Compound & Space group & Method & Remark & Energy of mixing from Mg2HgZnS4 and Mg2HgZnTe4 in the I-42m structure [meV/atom] \\
\hline
Mg2HgZnTe3S & Cm & LDA & doubtful: it includes the strain energy of another functional's geometry & 20.38 \\